| compound | space group | system | method | remark | log10 of the diffusivity in m²/s (100 °C) | log10 of the diffusivity in m²/s (400 °C) | log10 of the diffusivity in m²/s (800 °C) | activation energy of diffusion (Arrhenius slope at 400 °C) [eV] | log10 of the diffusion prefactor D0 in m²/s (400 °C) |
|---|---|---|---|---|---|---|---|---|---|
| Ir-Al compound IrAl | Pm-3m, no. 221 | interstitial S (S(i)) diffusion | PBEsol + harmonic transition-state theory on rescaled r2SCAN geometries and vibrations | not checked against measurements; the real crystal is probably full of vacancies, unlike this ideal one; the small cell strains the interstitial, raising its energy; the small cell strains the saddle, raising its energy; most of the impurity would be trapped at vacancies, so a measured diffusivity would be lower | -17.4 | -12.8 | -10.7 | 0.75 | -7.2 |